Simulation summary

With RPBE, we obtain for one chlorine atom captured by a single vacancy in Fe in Im-3m (ferromagnetic, Cl next to 14 Fe) a shortest Cl-Fe distance of 2.52 Å and a distance of Cl from the nearest ideal Fe site (a vacated one) of 0.00 Å.